When an isolated Ti adatom at the B-type step (triangular microfacet) on Au(111) is calculated with transition-state theory on PBEsol with r2SCAN+rVV10's prefactor (remark: the same calculation in r2SCAN+rVV10 missed its lab check on barriers; the adatom is metastable, as it's lower once it enters or rearranges the surface), the rate constant k(25 °C) per path for descent of the step by hopping is 15000 s⁻¹, the rate constant k(100 °C) per path for descent of the step by hopping is 660000 s⁻¹, the rate constant k(250 °C) per path for descent of the step by hopping is 5.1e+07 s⁻¹ and the rate constant k(400 °C) per path for descent of the step by hopping is 5.6e+08 s⁻¹. When a single Cr adatom at a B step (with a triangular microfacet) of Rh(111) is calculated with transition-state theory on PBEsol (remark: the same calculation in r2SCAN+rVV10 missed its lab check on barriers; the search for paths was incomplete; a saddle lies slightly off the traced path), the rate constant k(25 °C) per path for descent of the step by hopping is 1200 s⁻¹, the rate constant k(100 °C) per path for descent of the step by hopping is 85000 s⁻¹, the rate constant k(250 °C) per path for descent of the step by hopping is 1.1e+07 s⁻¹ and the rate constant k(400 °C) per path for descent of the step by hopping is 1.6e+08 s⁻¹. We ran transition-state theory on PBEsol with r2SCAN+rVV10's prefactor on a single Bi adatom at an A step (with a square microfacet) of Ir(111) (remark: the same calculation in r2SCAN+rVV10 missed its lab check on barriers) and found that its rate constant k(25 °C) per path for descent of the step by hopping is 5.1e+08 s⁻¹, its rate constant k(100 °C) per path for descent of the step by hopping is 2.4e+09 s⁻¹, its rate constant k(250 °C) per path for descent of the step by hopping is 1.5e+10 s⁻¹ and its rate constant k(400 °C) per path for descent of the step by hopping is 4e+10 s⁻¹. We ran transition-state theory on r2SCAN+rVV10 on a single Zn adatom at an A step (with a square microfacet) of Cu(111) (remark: this method missed its lab check on barriers) and found that its rate constant k(25 °C) per path for descent of the step by hopping is 2.2e+07 s⁻¹, its rate constant k(100 °C) per path for descent of the step by hopping is 2.2e+08 s⁻¹, its rate constant k(250 °C) per path for descent of the step by hopping is 3.1e+09 s⁻¹ and its rate constant k(400 °C) per path for descent of the step by hopping is 1.4e+10 s⁻¹. We ran transition-state theory on PBEsol with r2SCAN+rVV10's prefactor on a single Co adatom at an A step (with a square microfacet) of Os(0001) (remark: the same calculation in r2SCAN+rVV10 missed its lab check on barriers) and found that its rate constant k(25 °C) per path for descent of the step by hopping is 5.2 s⁻¹, its rate constant k(100 °C) per path for descent of the step by hopping is 1200 s⁻¹, its rate constant k(250 °C) per path for descent of the step by hopping is 610000 s⁻¹ and its rate constant k(400 °C) per path for descent of the step by hopping is 1.9e+07 s⁻¹. When a single Au adatom at a close-packed step of Ni(100) is calculated with transition-state theory on r2SCAN+rVV10 with RPBE's prefactor (remark: this method missed its lab check on barriers), the rate constant k(25 °C) per path for descent of the step by hopping is 0.00012 s⁻¹, the rate constant k(100 °C) per path for descent of the step by hopping is 0.21 s⁻¹, the rate constant k(250 °C) per path for descent of the step by hopping is 1000 s⁻¹ and the rate constant k(400 °C) per path for descent of the step by hopping is 120000 s⁻¹. When a single Mo adatom at an A step (with a square microfacet) of Zr(0001) is calculated with transition-state theory on r2SCAN+rVV10 with PBEsol's prefactor (remark: this method missed its lab check on barriers; the slab's magnetism may be an artefact; the prefactor is assumed, and may be tenfold off; only a scale, as the barrier is under 3 kT), the rate constant k(25 °C) per path for descent of the step by hopping is 6.5e+11 s⁻¹, the rate constant k(100 °C) per path for descent of the step by hopping is 9.3e+11 s⁻¹, the rate constant k(250 °C) per path for descent of the step by hopping is 1.4e+12 s⁻¹ and the rate constant k(400 °C) per path for descent of the step by hopping is 1.7e+12 s⁻¹. When a stepped Pt(100) surface with a single Nb adatom at a close-packed step is calculated with transition-state theory on PBEsol with r2SCAN+rVV10's prefactor (remark: the same calculation in r2SCAN+rVV10 missed its lab check on barriers; the adatom is metastable, as it's lower once it enters or rearranges the surface), the rate constant k(25 °C) per path for descent of the step by hopping is 4e-24 s⁻¹, the rate constant k(100 °C) per path for descent of the step by hopping is 6.9e-17 s⁻¹, the rate constant k(250 °C) per path for descent of the step by hopping is 1.2e-08 s⁻¹ and the rate constant k(400 °C) per path for descent of the step by hopping is 0.00045 s⁻¹.